Calculated properties

Ba$_2$PdAl$_2$Si$_3$S$_{12}$ (I4/mcm, No. 140)
functional: HSE06 hybrid DFT
calculated band gap: 3.00 eV

ordered NbSe$_{0.5}$S$_{2.5}$ (P-1, No. 2), (001) slab, against: TiO2
functional: band alignment (HSE06, as a correction to r2SCAN+rVV10)
HSE06 conduction band offset at the most stable surface relative to rutile TiO$_2$: 0.65 eV
energy barrier for hole transfer from rutile-phase TiO$_2$ calculated with HSE06: -2.97 eV
limiting carrier injection barrier from rutile TiO$_2$ (HSE06): -2.97 eV

CaAlGeN$_3$ (Cc, No. 9), (010) slab
functional: r2SCAN+rVV10
ionization potential (semilocal DFT): 5.27 eV
electron affinity E$_{ea}$ calculated with a semilocal XC functional: 1.43 eV

Cu$_2$BeGeS$_4$ (I-42m, No. 121)
functional: r2SCAN meta-GGA
G: 44 GPa
E: 113 GPa

Zr$_{12}$O$_{23}$ (P1, No. 1)
functional: HSE06 hybrid DFT
calculated band gap: 2.06 eV

CsAs$_3$O$_6$ (P1, No. 1)
functional: HSE06 hybrid DFT
calculated direct band gap: 5.52 eV
ρ$_{calc}$: 2.87 g cm⁻³

Na$_{23}$Sb$_7$S$_{31}$ (C2, No. 5)
functional: r2SCAN meta-GGA
E$_f$: -0.92 eV atom⁻¹

As2Se3 (C2/m)
functional: r2SCAN+D4
G: 19 GPa
E: 46 GPa
experiment: As2Se3 (amorphous): shear modulus = 6.87 GPa (glass, listed for glass transition range); As2Se3 (amorphous, glass): Young's modulus = 18.3 GPa

TlSbO2 (C2/c)
functional: r2SCAN meta-GGA
mean atomic volume: 21.3 A^3/atom

Sc$_9$Co$_3$Sn$_4$ (Pm-3m, No. 221), neutral Sc monovacancy (V$_{Sc}$)
functional: r2SCAN meta-GGA
change in total supercell magnetisation on introducing a vacancy: -3.53 Bohr magnetons

K$_2$CaSiO$_4$ (Pca2$_1$, No. 29)
functional: r2SCAN meta-GGA
total magnetic moment per atom: 0.00 μB per atom

K8Mg7RuF24 (Pm-3m)
functional: r2SCAN+rVV10
ρ$_{calc}$: 3.43 g cm⁻³
energy relative to competing phases: 40 meV atom⁻¹
cohesive energy: 4.62 eV atom⁻¹

Ca$_{39}$RuO$_{40}$ (P4/m, No. 83)
functional: r2SCAN meta-GGA
total magnetic moment per atom: 0.00 μB per atom

Sr$_3$V$_2$O$_7$(O$_2$) (Cm, No. 8)
functional: r2SCAN meta-GGA
mean atomic volume: 13.2 A^3/atom

CoNi$_2$B$_3$ (Cmcm, No. 63)
functional: r2SCAN meta-GGA
G: 136 GPa
E: 352 GPa

CsCa$_2$Cl$_5$ (P-1, No. 2)
functional: HSE06 hybrid DFT
calculated direct band gap: 6.79 eV

GdGaTiO5 (Pbam)
functional: r2SCAN+U
calculated direct band gap: 3.06 eV

ThPd$_5$Ga$_2$ (I4/mmm, No. 139), (001) slab, sites: 2
functional: the study of adsorption in the RPA (on RPBE's orbitals and structures)
RPA site-preference energy of CO (top minus best other site): 0.10 eV

Na$_2$W$_2$O$_7$ (Cmce, No. 64)
functional: r2SCAN meta-GGA
G: 29 GPa
E: 73 GPa

SrSiP2 (I-42d)
functional: HSEsol
mean atomic volume: 22.3 A^3/atom

Hf$_2$TiO$_6$ (Pbcn, No. 60)
functional: r2SCAN+U
total magnetic moment per atom: 0.00 μB per atom

Li$_2$NH (Pnma, No. 62), (201) slab
functional: r2SCAN meta-GGA
surface energy per unit area: 0.53 J/m2

t-HfO$_2$
functional: r2SCAN meta-GGA
bulk modulus B: 201 GPa
experiment: HfO2 (PbCl2 type, Pnma): bulk modulus = 340 GPa

Mn$_2$Pd$_3$Pb (P4/nmm, No. 129), (001) slab
functional: RPBE
E$_{ads}$(H) from RPBE: 0.32 eV

Cd$_{21}$NiSe$_{22}$ (P-1, No. 2)
functional: HSE06 hybrid DFT
calculated band gap: 1.07 eV

TaRu$_3$ (P-6m2, No. 187)
functional: r2SCAN meta-GGA
bulk modulus B: 284 GPa

Ag2GaAlO4 (P-3m1)
functional: r2SCAN meta-GGA
E$_f$: -1.79 eV atom⁻¹

α-SrHfSe$_3$
functional: HSE06 hybrid DFT
calculated direct band gap: 0.89 eV
calculated E$_g$^SOC: 0.82 eV

Pd$_3$Bi$_2$S$_2$ (I2$_1$3, No. 199)
functional: r2SCAN meta-GGA
E$_f$: -0.39 eV atom⁻¹

ordered SrSmGa$_{0.75}$Al$_{0.25}$O$_4$ (P1, No. 1)
functional: rev-vdW-DF2
mean atomic volume: 13.8 A^3/atom

Sr$_2$(CN$_2$)F$_2$ (Cmce, No. 64)
functional: r2SCAN+rVV10
ρ$_{calc}$: 4.08 g cm⁻³
energy relative to competing phases: 6 meV atom⁻¹
cohesive energy: 5.69 eV atom⁻¹

K$_2$ZnZrSeS$_3$ (Cm, No. 8)
functional: r2SCAN meta-GGA
calculated band gap: 1.43 eV